Calculated properties

Within one-shot HSE06 on r²SCAN+rVV10 orbitals and geometries, an unsupported 6-cation-layer HfO2 (100) slab cleaved from the monoclinic P21/c phase (with 2 × (O replaced by NH) on each face per 27 Å² cell) (remark: not checked against measurements; sensitive to the arrangement of H; the k-mesh can miss a band edge) is found to have an ionisation energy (mean of both faces) of 6.42 eV, an electron affinity (mean of both faces) of 1.45 eV and a calculated band gap (counting any surface states) of 4.97 eV.

Within HSE06 on r²SCAN+rVV10 geometries, a polar o-phase (Pca21) ZrO2 (001) film with 6 layers of metal ions and vacuum on both sides (polar axis c, at -3% biaxial strain, with 1 × (OH⁻ added on the positive face and H⁺ added on the negative face) per 25 Å² cell) (remark: not checked against measurements; sensitive to the arrangement of H; the k-mesh can miss a band edge) is found to have an ionisation energy (polarization's positive face) of 6.75 eV, an ionisation energy (polarization's negative face) of 7.45 eV, an electron affinity (polarization's positive face) of 2.49 eV, an electron affinity (polarization's negative face) of 3.19 eV and a calculated band gap (counting any surface states) of 4.26 eV.

a polar o-phase (Pca21) Hf0.5Zr0.5O2 (011) film with 6 layers of metal ions and vacuum on both sides (polar axis c, Hf and Zr in alternate planes, with 1 × (F⁻ added on the positive face and O replaced by F on the negative face) per 37 Å² cell) was studied in one-shot HSE06 on r²SCAN+rVV10 orbitals and geometries (remark: this method missed its lab check; the k-mesh can miss a band edge), where its ionisation energy (from the bulk band edge, polarization's positive face) equals 9.29 eV and its ionisation energy (from the bulk band edge, polarization's negative face) equals 7.39 eV.

Within HSE06 on r²SCAN+rVV10 geometries, a free-standing (0001) film of 12 cation layers cut from layered hexagonal (P63/mmc) AlN (indexed on a 3.3 × 3.3 × 4.1 Å cell, bare) (remark: this method missed its lab check; the k-mesh can miss a band edge) is found to have an ionisation energy (from the bulk band edge, mean of both faces) of 5.47 eV.

Within HSE06 on r²SCAN+rVV10 geometries, a self-standing TiO2(100) film of 6 cationic layers derived from the bulk brookite structure (indexed on a 9.2 × 5.4 × 5.1 Å cell, with 3 H2O taken up on each face per 28 Å² cell) (remark: this method missed its lab check; some molecules are loosely bound and turn easily; sensitive to the arrangement of H; the k-mesh can miss a band edge) is found to have an ionisation energy (from the bulk band edge, mean of both faces) of 7.61 eV.

Within r²SCAN+rVV10, an unsupported 6-cation-layer HfO2 (-111) slab cleaved from the monoclinic P21/c phase (bare, doped with 2 Sm for Hf and 1 O vacancy per 44 Å² cell, dopants in the middle layers) (remark: not checked against measurements; the k-mesh can miss a band edge; 4f levels left out) is found to have an ionisation energy (face with the higher vacuum level) of 6.86 eV, an ionisation energy (face with the lower vacuum level) of 6.22 eV, an electron affinity (face with the higher vacuum level) of 3.36 eV, an electron affinity (face with the lower vacuum level) of 2.72 eV and a calculated band gap (counting any surface states) of 3.50 eV.